DFT results

With r2SCAN+SOC, we obtain for Vac_{Y}⁰ (site 3 of 3) in Ag4Y3Ca (space group No. 123) (32-atom supercell) a density of states within about 0.4 eV of the Fermi level of 0.713 states/eV per atom.

With DFT (PBEsol), we obtain for a neutral Ag-on-Mn antisite in MnPt2Ag (space group P4/mmm) (32-atom cell, from the pure elements) a formation energy of 1.36 eV.

Calculations on K2RbCs3Sb2 (space group No. 156) with DFT (PBEsol) yield a calculated widest gap near the Fermi level of 0.277 eV and a calculated gap between filled and empty levels of 0.277 eV.

With RPA@r2SCAN, we obtain for ZrRuIrRh (space group Pmmm) an energy of mixing from ZrRuIr2 and ZrRuRh2 in the P4/mmm structure of 3.962 meV/atom.

Calculations on In_{Sc}⁰ (site 2 of 2) in Al2InSc3N6 (space group No. 12) (36-atom supercell, referenced to the pure elements) with PET-OMat-S+D3(BJ) (machine-learned potential) yield a formation energy of 4.95 eV.

With hybrid DFT (HSE06), we obtain for Pd5Zn2Si (space group Pbam) (remark: doubtful: it includes the strain energy of another functional's geometry) a formation energy of -0.76 eV per atom.

With SevenNet-0 (machine-learned potential), we obtain for Ag6MoCrS8 (space group No. 38) a shear modulus (Hill average) of 10.76 GPa, a Young's modulus (Hill average) of 30.20 GPa, a highest zone-centre vibration of the computed cell of 414.6 cm⁻¹, an energy of mixing from CrAg3S4 and MoAg3S4 in the I-42m structure of -4.667 meV/atom, a Poisson's ratio (Hill average) of 0.404 and a longitudinal speed of sound in a polycrystal of 3.753 km/s.

With DFT (r2SCAN), we obtain for a substitutional vanadium impurity at the W site in WTaGeSi3 (space group No. 99) (1 out of 4) a density of states within about 0.4 eV of the Fermi level of 0.249 states/eV per atom.